First-principles data

Crystal & Space group & Case & Functional & Remark & Result \\
\hline
TaMo2B2 & P4/mbm & +1.6% biaxial strain in the (001) plane & PBEsol & doubtful & energy relative to the unstrained cell 11.10 meV/atom \\
C4H10Cl2N10Zn & C2/c & +2.4% biaxial strain in the (001) plane & PET-MAD-S 1.6+D3(BJ) (machine-learned potential) & - & energy relative to the unstrained cell 0.861 meV/atom; mean in-plane stress, positive in tension 0.499 GPa \\
Hg5ZnSe5Te & P3 & +1% biaxial strain in the (0001) plane & r2SCAN & - & energy relative to the unstrained cell 1.443 meV/atom; mean in-plane stress, positive in tension 0.819 GPa \\
As$_{2}$GaIn$_{3}$Sb$_{2}$ & Pmm2, #25 & ε_[010] = -0.5%, uniaxial & r2SCAN & - & energy relative to the unstrained cell 0.183 meV/atom; uniaxial stress, positive in tension -0.372 GPa \\